- monoclinic yttrium oxyorthogermanate in #15: HSE06 mean atomic volume 14.9 Å³/atom
- NiIrO4 in Cmmm: r2SCANh formation enthalpy -0.97 eV per atom